Within DD-PBE0 on HSE06 geometries, the H interstitial next to Si on the C site in 4H-SiC (4H polytype, charge 0, spin 1/2, on the hexagonal site of C, about Cs symmetry, nucleus: C with 4 Si at 1.87 to 1.90 Å, 4.78 Å from the atom with the most spin) (remark: this charge is never the stable one) is found to have an isotropic ¹³C hyperfine coupling a of 18.3 MHz, an axial ¹³C hyperfine coupling b (A∥ = a + 2b) of 3.01 MHz and a net spin on the atom (in its Voronoi cell) of 0.032 electrons.